crystal; space group; method; calculated minimum vertical band gap [eV]
In3AlP3Sb; Pmm2; HSE06; 1.315